Simulation summary

CuY$_2$Ge$_2$ (No. 12) by r2SCAN meta-GGA -> Y 4d PDOS at E$_F$ (states/eV/Y atom) 0.67, Cu 3d PDOS at E$_F$ (states/eV/Cu atom) 0.099, Ge 4s PDOS at E$_F$ (states/eV/Ge atom) 0.026, Ge 4p PDOS at E$_F$ (states/eV/Ge atom) 0.23
ZnZrLa$_2$ (No. 99) by r2SCAN meta-GGA -> La 5d PDOS at E$_F$ (states/eV/La atom) 0.94, La 4f PDOS at E$_F$ (states/eV/La atom) 0.12, Zr 4d PDOS at E$_F$ (states/eV/Zr atom) 0.93, Zn 3d PDOS at E$_F$ (states/eV/Zn atom) 0.013
PtPd$_2$Sr$_6$N (No. 14) by r2SCAN meta-GGA -> Sr 4d PDOS at E$_F$ (states/eV/Sr atom) 0.59, Pd 4d PDOS at E$_F$ (states/eV/Pd atom) 0.085, Pt 5d PDOS at E$_F$ (states/eV/Pt atom) 0.069, N 2p PDOS at E$_F$ (states/eV/N atom) 0.40
MnVTe3 (P21/m) by r2SCAN+rVV10 -> Mn 3d PDOS at E$_F$ (states/eV/Mn atom) 0.21, V 3d PDOS at E$_F$ (states/eV/V atom) 0.54, Te 5s PDOS at E$_F$ (states/eV/Te atom) 0.013, Te 5p PDOS at E$_F$ (states/eV/Te atom) 0.32
MnCo$_4$S$_8$ (No. 12) by r2SCAN meta-GGA -> Co 3d PDOS at E$_F$ (states/eV/Co atom) 0.45, Mn 3d PDOS at E$_F$ (states/eV/Mn atom) 0.32, S 3p PDOS at E$_F$ (states/eV/S atom) 0.32
AlCa$_{12}$Sr$_3$ (No. 123) by r2SCAN meta-GGA -> Sr 4d PDOS at E$_F$ (states/eV/Sr atom) 1.08, Ca 3d PDOS at E$_F$ (states/eV/Ca atom) 0.58, Al 3p PDOS at E$_F$ (states/eV/Al atom) 0.59
HgSnSe (P3m1) by r2SCAN+rVV10 -> Hg 5d PDOS at E$_F$ (states/eV/Hg atom) 0.001, Sn 5s PDOS at E$_F$ (states/eV/Sn atom) 0.058, Sn 5p PDOS at E$_F$ (states/eV/Sn atom) 0.12, Se 4p PDOS at E$_F$ (states/eV/Se atom) 0.12
Ni$_3$Fe$_2$VP$_6$O$_{24}$ (No. 146) by r2SCAN+U -> Ni 3d PDOS at E$_F$ (states/eV/Ni atom) 0.42, Fe 3d PDOS at E$_F$ (states/eV/Fe atom) 0.021, V 3d PDOS at E$_F$ (states/eV/V atom) 0.020, P 3p PDOS at E$_F$ (states/eV/P atom) 0.006, O 2p PDOS at E$_F$ (states/eV/O atom) 0.21
YFeBC (P4/nmm) by r2SCAN meta-GGA -> Y 4d PDOS at E$_F$ (states/eV/Y atom) 0.25, Fe 3d PDOS at E$_F$ (states/eV/Fe atom) 0.92, B 2p PDOS at E$_F$ (states/eV/B atom) 0.17, C 2p PDOS at E$_F$ (states/eV/C atom) 0.27
Au$_2$CuSr$_6$ (No. 58) by r2SCAN meta-GGA -> Sr 4d PDOS at E$_F$ (states/eV/Sr atom) 0.54, Cu 3d PDOS at E$_F$ (states/eV/Cu atom) 0.027, Au 5d PDOS at E$_F$ (states/eV/Au atom) 0.019
PtPd$_6$Ti$_2$ (No. 12) by r2SCAN meta-GGA -> Ti 3d PDOS at E$_F$ (states/eV/Ti atom) 1.40, Pd 4d PDOS at E$_F$ (states/eV/Pd atom) 0.33, Pt 5d PDOS at E$_F$ (states/eV/Pt atom) 0.33
InPt$_2$ScSr (No. 119) by r2SCAN meta-GGA -> Sr 4d PDOS at E$_F$ (states/eV/Sr atom) 0.45, Sc 3d PDOS at E$_F$ (states/eV/Sc atom) 0.75, Pt 5d PDOS at E$_F$ (states/eV/Pt atom) 0.20, In 5s PDOS at E$_F$ (states/eV/In atom) 0.055, In 5p PDOS at E$_F$ (states/eV/In atom) 0.64
SnAl$_2$Pt$_9$ (No. 123) by r2SCAN meta-GGA -> Pt 5d PDOS at E$_F$ (states/eV/Pt atom) 0.66, Al 3p PDOS at E$_F$ (states/eV/Al atom) 0.036, Sn 5s PDOS at E$_F$ (states/eV/Sn atom) 0.009, Sn 5p PDOS at E$_F$ (states/eV/Sn atom) 0.039
CuPt$_2$Si$_4$ (No. 166) by r2SCAN meta-GGA -> Pt 5d PDOS at E$_F$ (states/eV/Pt atom) 0.17, Cu 3d PDOS at E$_F$ (states/eV/Cu atom) 0.17, Si 3p PDOS at E$_F$ (states/eV/Si atom) 0.31
La$_3$GeTe$_2$ (No. 71) by r2SCAN+rVV10 -> La 5d PDOS at E$_F$ (states/eV/La atom) 0.53, La 4f PDOS at E$_F$ (states/eV/La atom) 0.083, Ge 4s PDOS at E$_F$ (states/eV/Ge atom) 0.002, Ge 4p PDOS at E$_F$ (states/eV/Ge atom) 0.13, Te 5s PDOS at E$_F$ (states/eV/Te atom) 0.002, Te 5p PDOS at E$_F$ (states/eV/Te atom) 0.054
InBaSi (No. 74) by r2SCAN meta-GGA -> Ba 5d PDOS at E$_F$ (states/eV/Ba atom) 0.37, In 5s PDOS at E$_F$ (states/eV/In atom) 0.041, In 5p PDOS at E$_F$ (states/eV/In atom) 0.33, Si 3p PDOS at E$_F$ (states/eV/Si atom) 0.16
InCrSc$_2$C (No. 123) by r2SCAN meta-GGA -> Sc 3d PDOS at E$_F$ (states/eV/Sc atom) 0.44, Cr 3d PDOS at E$_F$ (states/eV/Cr atom) 0.57, In 5s PDOS at E$_F$ (states/eV/In atom) 0.029, In 5p PDOS at E$_F$ (states/eV/In atom) 0.28, C 2p PDOS at E$_F$ (states/eV/C atom) 0.14
LaHf2N3 (P-3m1) by r2SCAN meta-GGA -> La 5d PDOS at E$_F$ (states/eV/La atom) 0.46, La 4f PDOS at E$_F$ (states/eV/La atom) 0.12, Hf 5d PDOS at E$_F$ (states/eV/Hf atom) 0.26, N 2p PDOS at E$_F$ (states/eV/N atom) 0.063
Sn$_2$Ag$_3$GeTe$_6$ (No. 12) by r2SCAN+rVV10 -> Te 5p PDOS at E$_F$ (states/eV/Te atom) 0.29
Ag5SF5 (C2/m) by r2SCAN meta-GGA -> Ag 4d PDOS at E$_F$ (states/eV/Ag atom) 0.47, S 3p PDOS at E$_F$ (states/eV/S atom) 1.22, F 2p PDOS at E$_F$ (states/eV/F atom) 0.18
Mg$_{23}$La$_6$C (No. 225) by r2SCAN meta-GGA -> La 5d PDOS at E$_F$ (states/eV/La atom) 1.91, La 4f PDOS at E$_F$ (states/eV/La atom) 0.11, C 2p PDOS at E$_F$ (states/eV/C atom) 0.13
CuCaP$_2$ (No. 42) by r2SCAN meta-GGA -> Ca 3d PDOS at E$_F$ (states/eV/Ca atom) 0.20, Cu 3d PDOS at E$_F$ (states/eV/Cu atom) 0.34, P 3p PDOS at E$_F$ (states/eV/P atom) 0.51
Zn$_5$Pd$_2$RhMg$_2$ (No. 127) by r2SCAN meta-GGA -> Rh 4d PDOS at E$_F$ (states/eV/Rh atom) 0.58, Pd 4d PDOS at E$_F$ (states/eV/Pd atom) 0.13, Zn 3d PDOS at E$_F$ (states/eV/Zn atom) 0.006
Zn$_2$CuBa (No. 166) by r2SCAN meta-GGA -> Ba 5d PDOS at E$_F$ (states/eV/Ba atom) 1.22, Cu 3d PDOS at E$_F$ (states/eV/Cu atom) 0.096, Zn 3d PDOS at E$_F$ (states/eV/Zn atom) 0.009